Simulation summary

At the HISS level, Ti2Al5 (C2/m) shows an electronic density of states near the Fermi level (within about 0.2 eV) of 0.389 states/eV per atom. According to DFT (r2SCAN), TaAu2 (P6/mmm) has an electronic density of states near the Fermi level (within about 0.2 eV) of 0.291 states/eV per atom and a ⟨v_F⟩ of 6.807 10⁵ m/s. At the HSEsol level, C54 titanium disilicide (-1.6% equibiaxial strain in (100)) shows an electronic density of states near the Fermi level (within about 0.2 eV) of 0.269 states/eV per atom. At the vdW-DF2 level, Zr2Si3 (Fdd2) shows an electronic density of states near the Fermi level (within about 0.2 eV) of 0.530 states/eV per atom. According to hybrid DFT (HSE06), Ba4SnP (P4/mmm) (at the lattice parameters of Sr4SnP) has an electronic density of states near the Fermi level (within about 0.2 eV) of 0.541 states/eV per atom. At the AM05 level, Zr2BiSb (R3m) shows an electronic density of states near the Fermi level (within about 0.2 eV) of 0.319 states/eV per atom and a ⟨v_F⟩ of 2.930 10⁵ m/s. According to DFT (r2SCAN), WAu3 (P4/nmm) has an electronic density of states near the Fermi level (within about 0.2 eV) of 0.498 states/eV per atom. At the MS2 level, YIrGa5 (P4/mmm) shows an electronic density of states near the Fermi level (within about 0.2 eV) of 0.271 states/eV per atom. According to r²SCAN+D3(BJ)-ATM, ZrRhPdAl (F-43m) has an electronic density of states near the Fermi level (within about 0.2 eV) of 0.637 states/eV per atom, a ⟨v_F⟩ of 4.240 10⁵ m/s, a Drude plasma energy ħω_p averaged over directions of 4.321 eV and an orientation-averaged ρλ product of 11.43 10⁻¹⁶ Ω m². At the DFT (r2SCAN) level, Sc2In2S (R-3m) (uniaxial [11-20] strain of -1.5%, laterally clamped) shows an electronic density of states near the Fermi level (within about 0.2 eV) of 0.604 states/eV per atom, a strain energy per atom of 1.700 meV/atom and a longitudinal stress in uniaxial tension (+) or compression (−) of -1.627 GPa. At the r²SCAN+SOC level, MoS3 (Imma) (+2% biaxial strain in the (001) plane, other dimensions held) shows an electronic density of states near the Fermi level (within about 0.2 eV) of 0.652 states/eV per atom, a strain energy per atom of 11.89 meV/atom and an average of the two in-plane principal stresses (tension taken as positive) of 4.800 GPa. At the SOGGA level, Au2Sn3In (P-6m2) shows an electronic density of states near the Fermi level (within about 0.2 eV) of 0.461 states/eV per atom. At the BLYP level, LaPtCu2 (R3m) (at the lattice parameters of LaNiCu2) shows an electronic density of states near the Fermi level (within about 0.2 eV) of 0.400 states/eV per atom and a ⟨v_F⟩ of 4.843 10⁵ m/s. According to vdW-DF, Mg3CuAg2 (P4/mmm) has an electronic density of states near the Fermi level (within about 0.2 eV) of 0.317 states/eV per atom. At the DFT-PBEsol level, FrAgF5 (C2/m) (+2% biaxial strain in the (010) plane) shows an electronic density of states near the Fermi level (within about 0.2 eV) of 0.073 states/eV per atom, a strain energy per atom of 1.506 meV/atom and an average of the two in-plane principal stresses (tension taken as positive) of 0.612 GPa. According to WC, LaLuP2 (P4/mmm) has an electronic density of states near the Fermi level (within about 0.2 eV) of 0.116 states/eV per atom. At the DFT (LDA) level, NiCu2Sn (P4/mmm) shows an electronic density of states near the Fermi level (within about 0.2 eV) of 0.414 states/eV per atom and a ⟨v_F⟩ of 7.482 10⁵ m/s. According to WC, Ti3Sn (Pm-3m) (+0.8% biaxial strain in the (001) plane) has an electronic density of states near the Fermi level (within about 0.2 eV) of 1.463 states/eV per atom, a ⟨v_F⟩ of 2.003 10⁵ m/s, a strain energy per atom of 0.155 meV/atom and an average of the two in-plane principal stresses (tension taken as positive) of 0.242 GPa. According to DFT (r2SCAN), Lu2WMo (P4mm) (at the lattice parameters of Sc2WMo) has an electronic density of states near the Fermi level (within about 0.2 eV) of 0.660 states/eV per atom, a ⟨v_F⟩ of 4.047 10⁵ m/s, a Drude plasma energy ħω_p averaged over directions of 4.208 eV, a Drude ħω_p (ab-plane component) of 4.497 eV, a Drude plasma frequency for light polarized along c of 3.562 eV and an orientation-averaged ρλ product of 13.35 10⁻¹⁶ Ω m². At the vdW-DF3-opt2 level, HfRuNiAl (F-43m) shows an electronic density of states near the Fermi level (within about 0.2 eV) of 0.643 states/eV per atom and a ⟨v_F⟩ of 4.084 10⁵ m/s. At the DFT (r2SCAN) level, Hf2Nb2CN3 (Pmmm) shows an electronic density of states near the Fermi level (within about 0.2 eV) of 0.364 states/eV per atom, a Hill shear modulus of 175.2 GPa, a VRH-averaged elastic modulus E of 437.6 GPa, a polycrystalline Poisson's ratio ν (Hill average) of 0.249, a speed of sound (longitudinal, polycrystalline) of 6.917 km/s and a polycrystalline transverse sound velocity of 3.999 km/s. At the DFT-PBEsol level, HfZrPd2 (Pmmm) (on the lattice of HfZrAu2) shows an electronic density of states near the Fermi level (within about 0.2 eV) of 1.007 states/eV per atom, a ⟨v_F⟩ of 4.280 10⁵ m/s and an orientation-averaged ρλ product of 7.525 10⁻¹⁶ Ω m². According to rSCAN, MgYAuAg (F-43m) has an electronic density of states near the Fermi level (within about 0.2 eV) of 0.592 states/eV per atom and a ⟨v_F⟩ of 6.241 10⁵ m/s. According to DFT (LDA), Nb3Ru4Cu (I4/mmm) has an electronic density of states near the Fermi level (within about 0.2 eV) of 0.372 states/eV per atom.